First-principles data

crystal; symmetry; system; functional; remark; result
TiAu2Cu; P4/mmm; -; r²SCAN; -; "mean density of states in a window of roughly ±0.2 eV centred on EF 0.484 states/eV per atom; mean Fermi velocity ⟨vF⟩ 5.358 10⁵ m/s; spin polarization near EF 26.40 %; largest single-site spin moment (m_max) 0.732 Bohr magnetons"
In4GaP4Sb; No. 44; (100) surface plane, 6.3 Å thick film; r²SCAN; -; electron affinity χ 4.59 eV
Sr2SnO4; Cmce; P substituting for O (4-fold site), 1 in 16; DD-r²SCANH; -; "theoretical energy of the lowest unoccupied state relative to the highest occupied state 2.499 eV; total spin magnetic moment of the cell 1 Bohr magnetons; largest single-site spin moment (m_max) 0.495 Bohr magnetons"
Hf2Ta3Nb3C8; No. 12; N-on-C substitution (next to 1 Hf, 2 Nb and 3 Ta), dopant: N, 6.25%; r²SCAN+SOC; -; mean density of states in a window of roughly ±0.4 eV centred on EF 0.294 states/eV per atom
Ti4CN3; P2/c; (010) surface, 12.0 Å film; PBEsol+DMFT; -; "largest paramagnetic-state d-shell local moment at long times 0.133 Bohr magnetons; largest instantaneous d-shell magnetic moment 1.476 Bohr magnetons; quasiparticle mass enhancement factor m*/mb 1.161"
VCo3Ni3; No. 176; -; r²SCAN; doubtful; E_form -0.09 eV/atom
Hf3Ta2Se10; No. 12; 2D slab, 2-layer-thick film; r²SCAN+rVV10; -; theoretical bandgap 0.00 eV
Ge2Si5C; No. 8; (010) surface plane, 9.2 Å thick film; HSE; doubtful: it includes the strain energy of another functional's geometry; surface energy per unit area 0.97 J/m²
BaYP2O8; P-3m1; N substituting for O (1-fold site), 1 in 24; GGA-PBEsol; -; substitutional energy 4.67 eV
Hf2NbWC4; No. 12; (010) surface plane, 6.3 Å thick film; r²SCAN; -; vacuum work function 3.67 eV
LaSnO; P4/nmm; (100) surface, 4.0 Å film; HSEsol; doubtful; vacuum work function 3.42 eV
HoPtSb; F-43m; -; r²SCAN; -; "mean density of states in a window of roughly ±0.4 eV centred on EF 1.582 states/eV per atom; spin polarization near EF -80.70 %; largest single-site spin moment (m_max) 3.644 Bohr magnetons"
Zr5TaGe4; No. 83; In-on-Ge substitution, substituted fraction x = 1/12; optB88-vdW; doubtful: it includes the strain energy of another functional's geometry; substitutional energy 1.69 eV
Hf2N2O; No. 12; (100) surface plane, 11.1 Å thick film; GGA-PBEsol; -; VBM depth below vacuum 4.78 eV
InGaAlAs3; No. 156; (11-20) surface plane, 8.2 Å thick film; r²SCAN; -; electron affinity χ 3.90 eV
Cu2HgSnSe3S; No. 8; -; HSE; -; E_form -0.39 eV/atom
Zr4Bi3; No. 220; Sn-on-Bi substitution, substituted fraction x = 1/12; PET-MAD-S 1.6 (machine-learned potential); -; substitutional energy -0.51 eV
LaHf2Ir2; No. 139; (100) surface plane, 8.9 Å thick film; r²SCAN; -; surface energy per unit area 1.75 J/m²
ScMnRh2; No. 225; (110) surface plane, 8.7 Å thick film; HSE; -; theoretical bandgap 0.00 eV
CsAuTeSe2; No. 15; (001) surface plane, 7.3 Å thick film; PBEsol+D3; -; VBM depth below vacuum 4.52 eV
Y4AgAl3; No. 123; (110) surface plane, 7.5 Å thick film; PET-MAD-S 1.6 (machine-learned potential); -; surface energy per unit area 1.17 J/m²
Zr5Si2As; No. 69; -; r²SCAN; -; "a-axis lattice constant 9.851 Å; lattice constant b 9.851 Å; c-axis lattice parameter 12.61 Å"
Al3GaTi2O10; No. 8; -; GGA-PBEsol; -; average electron effective mass 2.50 m_0
SnPb5SeS5; No. 6; -; HSE; -; atomic volume 27.0 Å^3/atom
La2BiO2; I4/mmm; Re substituting for Bi, 1 in 5; vdW-DF-cx; -; "mean density of states in a window of roughly ±0.4 eV centred on EF 0.251 states/eV per atom; spin polarization near EF -41.19 %; total spin magnetic moment of the cell 3.076 Bohr magnetons; largest single-site spin moment (m_max) 2.258 Bohr magnetons"
Ba3SiO5; No. 140; B-on-Si substitution, substituted fraction x = 1/8; LDA; -; "total spin magnetic moment of the cell 1 Bohr magnetons; largest single-site spin moment (m_max) 0.092 Bohr magnetons"
Ti4Fe; No. 87; (100) surface plane, 7.1 Å thick film; r²SCAN+rVV10; -; surface energy per unit area 2.64 J/m²
MoCrC; No. 156; (11-20) surface plane, 7.3 Å thick film; HSE; doubtful: it includes the strain energy of another functional's geometry; surface energy per unit area 3.29 J/m²
TiTa2NbCo8; Cm; Zr substituting for Ta (next to 12 Co, 3 Ta and 1 Ti), 1 in 6; r²SCAN; doubtful: two programs disagree under PBEsol; total spin magnetic moment of the cell 33.38 Bohr magnetons
PdZn3; No. 139; (100) surface plane, 5.5 Å thick film; GGA-PBEsol; -; vacuum work function 4.41 eV
Hf4AuS8; No. 216; (001) surface plane, 10.4 Å thick film; HSE; -; theoretical bandgap 0.00 eV
NbVC; No. 156; S-on-C substitution (next to 6 V), substituted fraction x = 1/12; SOGGA11; doubtful: it includes the strain energy of another functional's geometry; substitutional energy 0.34 eV